DFT results

Calculations on CaPtTeO₆ in P312 with r²SCAN yield a lattice thermal conductivity in its best direction at 300 K by the Boltzmann equation in r2SCAN of 18.90 W/(m K).
With r²SCAN+rVV10, we obtain for Cu₂ZnSiSeS₃ in P1 (temperature: 300) a lattice thermal conductivity in its best direction at 300 K by the Boltzmann equation in r2SCAN of 6.28 W/(m K), a mean lattice thermal conductivity with one isotope of each element at 300 K by the Boltzmann equation in r2SCAN of 6.21 W/(m K), a share of the heat-carrying phonons' scattering that is by four-phonon collisions at 300 K by the Boltzmann equation in r2SCAN of 11.5 %, a free path beyond which half of the heat is carried at 300 K by the Boltzmann equation in r2SCAN of 147.4 nm, a lattice thermal conductivity along a at 300 K by the Boltzmann equation in r2SCAN of 5.99 W/(m K) and a lattice thermal conductivity along b at 300 K by the Boltzmann equation in r2SCAN of 6.28 W/(m K).
Calculations on dolomite-type SrSn(BO₃)₂ in R-3 with r²SCAN yield a lattice thermal conductivity in its best direction at 300 K by the Boltzmann equation in r2SCAN of 8.78 W/(m K).
With r²SCAN, we obtain for cristobalite-type BAsO₄ a lattice thermal conductivity in its best direction at 300 K by the Boltzmann equation in r2SCAN of 41.74 W/(m K).
With r²SCAN, we obtain for Mg2Ge3O8 in C2/m a lattice thermal conductivity in its best direction at 300 K by the Boltzmann equation in r2SCAN of 24.35 W/(m K).
With r²SCAN, we obtain for Li₃OBr antiperovskite a lattice thermal conductivity in its best direction at 300 K by the Boltzmann equation in r2SCAN of 5.14 W/(m K).
With r²SCAN+rVV10, we obtain for LiCd₂InTe₄ in I-42m a lattice thermal conductivity in its best direction at 300 K by the Boltzmann equation in r2SCAN of 3.65 W/(m K).
Calculations on SrSn₂O₃ in P2₁/c (temperature: 300) with r²SCAN+rVV10 yield a lattice thermal conductivity in its best direction at 300 K by the Boltzmann equation in r2SCAN of 5.53 W/(m K), a mean lattice thermal conductivity with one isotope of each element at 300 K by the Boltzmann equation in r2SCAN of 3.45 W/(m K), a share of the heat-carrying phonons' scattering that is by four-phonon collisions at 300 K by the Boltzmann equation in r2SCAN of 5.0 %, a free path beyond which half of the heat is carried at 300 K by the Boltzmann equation in r2SCAN of 28.5 nm, a lattice thermal conductivity along a at 300 K by the Boltzmann equation in r2SCAN of 1.41 W/(m K) and a lattice thermal conductivity along b at 300 K by the Boltzmann equation in r2SCAN of 5.53 W/(m K).